compound & space group & expt. & functional & result \\
\hline
tetragonal Ra$_2$SrBr$_6$ & I4/mmm, No. 139 & - & r2SCAN+rVV10 & calculated bandgap energy 4.7 eV \\
monoclinic RbAuI$_2$Br$_2$ & P2$_1$/c, No. 14 & - & r2SCAN+rVV10 & cell volume per atom 36 Å³ per atom \\
tetragonal platinous sulfide & P4$_2$/mmc, No. 131 & formation enthalpy = -83.7 kJ/mol (powder, 298 K) & r2SCAN+D4 & formation energy from the elements -0.5 eV atom⁻¹ \\
hexagonal LaCuZn & P$\bar{6}$m2, No. 187 & - & r²SCAN & crystal density 6.86 g/cm³; energy above the lowest-energy combination of other phases 20 meV per atom; E$_{coh}$ per atom 3.38 eV atom⁻¹; electronic density of states at the Fermi level N(E$_F$) 0.78 per eV per atom \\
hexagonal BaCdSi & P6$_3$/mmc, No. 194 & - & r²SCAN & formation energy from the elements -0.4 eV atom⁻¹ \\
tetragonal LiAg$_2$ & I4/mmm, No. 139 & - & r²SCAN & phonon-limited resistivity along the most conductive direction at 300 K 3.67 μΩ-cm; ratio of the largest to the smallest principal resistivity 1.90; phonon contribution to the resistivity at 77 K (Ziman formula, r2SCAN meta-GGA) 0.74 μΩ-cm; r2SCAN phonon-limited TCR at 300 K 0.369 % per K; Drude relaxation time at 300 K (r2SCAN) 18.2 fs; ħω_p (r²SCAN) 7.86 eV \\
cubic lithium cesium chromate & F$\bar{4}$3m, No. 216 & - & r²SCAN & magnetization M 0.0 μB/atom \\
TlLuSe2 & R-3m & - & r2SCAN+rVV10, harmonic & maximum phonon wavenumber at the r2SCAN level 201 cm^-1; r2SCAN imaginary soft-mode frequency (most negative value, 0 if none) 0 cm^-1; frequency ω of the softest q = 0 optical phonon (r2SCAN with a dispersion correction, imaginary values given as negative) 43 cm^-1; r2SCAN Tl-projected mean phonon frequency ⟨ω⟩ 44 cm^-1; RMS displacement of Tl along one axis at 298 K (r2SCAN+rVV10) 0.148 angstrom \\
cubic Ti$_2$TcAl & Fm$\bar{3}$m, No. 225 & - & r²SCAN & cell volume per atom 15 Å³ per atom \\
monoclinic RbBS$_8$ & C2, No. 5 & - & time-dependent LDA & energy of the dominant peak in the electron energy-loss spectrum from time-dependent DFT 20.4 eV \\
tetragonal AcRu$_2$Si$_2$ & I4/mmm, No. 139 & - & PBEsol, at 300 K with vibrations & finite-temperature volume V at 300 K (DFT-PBEsol, vibrations included) 18.45 Å³ per atom \\
orthorhombic Mg$_2$Ir$_3$Ge & Cmmm, No. 65 & - & r²SCAN & formation energy from the elements -0.4 eV atom⁻¹ \\